{"compound": "V5InB2", "space_group": "Immm", "method": "MACE-MPA-0 (machine-learned potential)", "highest Gamma-point phonon wavenumber of the calculated cell [cm-1]": 451.4}
{"compound": "orthorhombic LaYbSe2S", "space_group": "Cmc2_1, No. 36", "method": "DFT (r2SCAN)", "mean atomic volume [A^3/atom]": 25.9}
{"compound": "trigonal Y2CI2", "space_group": "P-3m1, No. 164", "system": "sheet, 3 layers", "method": "HSE12s+SOC", "calculated min. direct gap [eV]": 1.552, "harmonic mean of the directional hole effective masses [m_0]": 0.286}
{"compound": "orthorhombic La2Pd4GeAs3", "space_group": "C222, No. 21", "system": "Si_As center (5-fold site), 1 in 9", "method": "rev-vdW-DF2", "remark": "doubtful: it includes the strain energy of another functional's geometry", "substitutional energy [eV]": -0.04}
{"compound": "tetragonal Sc2TiRh3", "space_group": "P4/mmm, No. 123", "system": "(1 1 0) surface plane, 8.8 Å film", "method": "DFT (r2SCAN)", "remark": "doubtful: the k-mesh, or the interpolation on it, may be too coarse", "D(E) averaged from about 0.2 eV below to about 0.2 eV above EF [states/eV per atom]": 0.570}
{"compound": "tetragonal TaRh4Al5", "space_group": "P4/mmm, No. 123", "method": "MACE-MPA-0 (machine-learned potential)", "C44 [GPa]": 119.5, "νH": 0.293, "longitudinal sound velocity vl (polycrystalline) [km/s]": 6.194, "isotropic aggregate VS [km/s]": 3.349, "θD^el [K]": 460.3}
{"compound": "tetragonal ordered Cd0.2Zn0.8O", "space_group": "I-4, No. 82", "system": "(1 0 0) surface plane, 11.0 Å film", "method": "HSE03", "IP [eV]": 6.63}
{"compound": "rhombohedral Nb6C3N", "space_group": "R3, No. 146", "system": "Ge_C center (site 1 of 3), 1 in 12", "method": "hybrid DFT (HSE06)", "substitutional energy [eV]": 3.69}
{"compound": "MoPt5", "system": "(010) film, about 12 Å thick, with Ni for the outermost Pt", "method": "DFT (PBEsol)", "calculated VBM–CBM gap [eV]": 0.00}
{"compound": "orthorhombic Sc5Co2As", "space_group": "Fmmm, No. 69", "system": "neutral V_Co center, 32-atom cell, from the pure elements", "method": "hybrid DFT (HSE06)", "remark": "doubtful: it includes the strain energy of another functional's geometry", "energy of formation [eV]": -0.17}
{"compound": "monoclinic AuAgSn2", "space_group": "P2_1/m, No. 11", "system": "(0 0 1) surface plane, 14.1 Å film", "method": "vdW-DF", "calculated VBM–CBM gap [eV]": 0.00}
{"compound": "triclinic V2AgO6", "space_group": "P-1, No. 2", "system": "(1 1 0) surface plane, 9.9 Å film", "method": "DFT (PBEsol)", "highest spin magnetic moment among all atomic sites [μB]": 0.419}
{"compound": "InGa3P2Sb2", "space_group": "P-4m2", "system": "neutral P-on-Sb antisite, 32-atom cell, from the pure elements", "method": "r²SCAN+D3(BJ)-ATM+SOC", "remark": "doubtful: it includes the strain energy of another functional's geometry", "energy of formation [eV]": -0.37}
{"compound": "orthorhombic Au12In3Bi", "space_group": "Amm2, No. 38", "system": "neutral In_i center, 32-atom cell", "method": "DFT (r2SCAN)", "D(E) averaged from about 0.4 eV below to about 0.4 eV above EF [states/eV per atom]": 0.268}
{"compound": "cubic Ca6NbO8", "space_group": "Fm-3m, No. 225", "system": "neutral V_Ca center, 30-atom cell, from the pure elements", "method": "SevenNet-l3i5 (machine-learned potential)", "energy of formation [eV]": 0.86}
{"compound": "orthorhombic Ni3AsS", "space_group": "Pmc2_1, No. 26", "method": "optB88-vdW", "remark": "doubtful: it includes the strain energy of another functional's geometry", "ΔEf [eV atom⁻¹]": -0.26}